First-principles data

PBEsol on HSE06 geometries predicts that a missing Zn atom adjacent to a Mg-on-Zn substitution in wurtzite ZnO (P63mc, No. 186) (charge 0, spin 1, about C1 symmetry, nucleus: Zn with 4 O at 1.94 to 2.01 Å, 2.01 Å from the atom with the most spin) (remark: the isotropic part lacks core polarization) has an isotropic hyperfine coupling constant of ⁶⁷Zn of -7.27 MHz and a ⁶⁷Zn anisotropic hyperfine constant b (A∥ = a + 2b) of -1.00 MHz. r²SCAN predicts that a dangling bond of Ge3≡Ge• type near the Ge(001)/SiO2 interface (0.7 Å into the Ge from interface 1, total charge 0, reaction: Ge• + H2 → Ge-H + H) (remark: one path at one site in one model; not checked against measurements) has an initial-state energy on the reaction path, measured from the bare neutral dangling bond and isolated H2 of -0.05 eV, an E_TS − E(DB⁰) − E(H2, gas) of 1.49 eV, an energy change from the isolated neutral dangling bond and gaseous H2 to the final state of 1.45 eV and a reaction energy from isolated reactants to isolated products of 1.54 eV. RPBE//rev-vdW-DF2 gives the dissociation step *Ti(C6H6)(NH3) → *Ti(NH3) + *C6H6 on the (100) facet of TiN terminated by both N and Ti an E_TS − E_IS, with the adsorbed reactant as initial state of 1.45 eV. LDA predicts that AlN in the flat-layer P6_3/mmc-type hexagonal structure (planarity imposed), 66.7% of cation sites occupied by Ga (zero stress, one Ga32Al16N48 special quasirandom structure (SQS)) (remark: not checked against measurements) has an E − E_wz of 419.3 meV per formula unit.